Computed values

SnPbGeCSi8 in P1 by SevenNet-l3i5 (machine-learned potential) -> transverse acoustic velocity vT in polycrystalline form 2.485 km s⁻¹, Debye temperature ΘD from the average sound velocity 300.2 K
Ge1 N8 Si3 Zn4 in P1 by PET-MAD-S 1.6 (machine-learned potential) -> transverse acoustic velocity vT in polycrystalline form 4.729 km s⁻¹, Debye temperature ΘD from the average sound velocity 713.2 K
Cd1 Li2 S1 Se2 Si1 Te1 in Cm by PET-MAD-S 1.6 (machine-learned potential) -> transverse acoustic velocity vT in polycrystalline form 2.048 km s⁻¹, Debye temperature ΘD from the average sound velocity 234.9 K
ordered GeTe0.5Se0.5 in Pm by PET-OMAD-S (machine-learned potential) -> transverse acoustic velocity vT in polycrystalline form 1.993 km s⁻¹, Debye temperature ΘD from the average sound velocity 226.7 K
MoAuSe4 in P2/m by DFT-PBEsol -> transverse acoustic velocity vT in polycrystalline form 1.806 km s⁻¹, Debye temperature ΘD from the average sound velocity 212.0 K
Ag3 Cu1 Fr2 Rb2 Te4 in Cm by PET-MAD-S 1.6 (machine-learned potential) -> transverse acoustic velocity vT in polycrystalline form 1.469 km s⁻¹, Debye temperature ΘD from the average sound velocity 147.5 K
Bi1 In2 P1 in P-4m2 by DFT-PBEsol -> transverse acoustic velocity vT in polycrystalline form 1.722 km s⁻¹, Debye temperature ΘD from the average sound velocity 182.6 K
Ca3 K2 Rb2 Sb4 Sr1 in Fmm2 by PET-OMat-S (machine-learned potential) -> transverse acoustic velocity vT in polycrystalline form 1.638 km s⁻¹, Debye temperature ΘD from the average sound velocity 156.6 K
Br1 Cd1 Cs2 in Cmcm by DFT-PBEsol -> transverse acoustic velocity vT in polycrystalline form 1.002 km s⁻¹, Debye temperature ΘD from the average sound velocity 90.54 K
Ag1 H6 Li1 Na1 Rh1 in F-43m by DFT-PBEsol -> transverse acoustic velocity vT in polycrystalline form 2.667 km s⁻¹, Debye temperature ΘD from the average sound velocity 430.3 K
YScHf2Ag2 in P-1 by PET-MAD-S 1.6 (machine-learned potential) -> transverse acoustic velocity vT in polycrystalline form 1.794 km s⁻¹, Debye temperature ΘD from the average sound velocity 213.8 K
Si2 Sn1 in C2/m by DFT-r2SCAN -> transverse acoustic velocity vT in polycrystalline form 3.543 km s⁻¹, Debye temperature ΘD from the average sound velocity 402.4 K
S2 Se1 Zr3 in R32 by PET-OMAD-S (machine-learned potential) -> transverse acoustic velocity vT in polycrystalline form 3.716 km s⁻¹, Debye temperature ΘD from the average sound velocity 467.6 K
MgCd3S2Te2 in Fmm2 by DFT-PBEsol -> transverse acoustic velocity vT in polycrystalline form 1.733 km s⁻¹, Debye temperature ΘD from the average sound velocity 189.8 K
C1 Si4 in C2/m by DFT-PBEsol -> transverse acoustic velocity vT in polycrystalline form 5.272 km s⁻¹, Debye temperature ΘD from the average sound velocity 697.7 K
La2 O12 Ta2 Y3 in C2/m by SevenNet-l3i5 (machine-learned potential) -> transverse acoustic velocity vT in polycrystalline form 2.949 km s⁻¹, Debye temperature ΘD from the average sound velocity 402.9 K